Computed values

amorphous gallium-zinc oxide (1:5 Ga:Zn), Ga atom (bonded to 4 O; 3.32 Å from the defect) at an O vacancy holding one H (charge -1; as H on metal; the missing O was bonded to 2 Ga and 1 Zn; nearest metals Ga at 1.6 Å, Zn at 2.0 Å, Ga at 2.9 Å, Zn at 3.0 Å and Zn at 3.3 Å) by LAK on r²SCAN geometries (remark: such values missed their lab check; a learned potential made the glass; metals trap two of the electrons, and in HSE06 such forms are almost never as stable as charge +1) => quadrupole coupling C_Q of ⁷¹Ga -19.1 MHz
the aqueous oxidation of the Si-Si bond of Si(SiH3)F2-SiH3 (a cluster model of silicon) by H2O2, no further explicit waters, etchant at 1 mol/L, one-step oxidation by PBE0-D3(BJ)/SMD//B3LYP-D4 (remark: this method missed its lab check) => Gibbs energy of the reactant complex relative to the separated reactants (25 °C) 26.7 kJ/mol, Gibbs energy of the product complex relative to the separated reactants (25 °C) -506.3 kJ/mol
sixfold-coordinated site on ScF3(100), reaction Sc* + 3 F* + 2 HCOOH(g) → Sc vacancy + ScF(HCOO)2(g) + 2 HF(g) at a top Sc atom (originally bonded to 6 F), 1.62 nm² cell by RPBE//r²SCAN+rVV10 (remark: r2SCAN+rVV10 missed its lab check on which materials etch; includes a rearrangement of the surface; the vacancy's form may be peculiar to r2SCAN+rVV10) => overall reaction energy per atom removed 4.11 eV
hexagonal La2O3 (space group P-3m1), Sn on La's site, net spin 1 μB at charge -2 and 0 μB at charge -3 by HSE06 hybrid DFT (remark: one charge is never the lowest (negative U); the same atoms are lower as another defect; such values missed their lab check) => relaxation energy (charge -2, from the geometry of charge -3) 0.92 eV, Huang Rhys factor (charge -2, from the geometry of charge -3) 41, effective phonon energy (charge -2, along the -2/-3 configuration coordinate) 17 meV, relaxation energy (charge -3, from the geometry of charge -2) 0.99 eV, Huang Rhys factor (charge -3, from the geometry of charge -2) 40, effective phonon energy (charge -3, along the -2/-3 configuration coordinate) 19 meV